First-principles data

compound & symmetry & theory & result \\
\hline
HgZnSe2 & R3m, rhombohedral & r2SCAN+D3(BJ) & formation enthalpy -0.5 eV atom⁻¹ \\
Zn2SSe & P3m1 & LDA & m_h* (harmonic average over directions) 0.314 m_e \\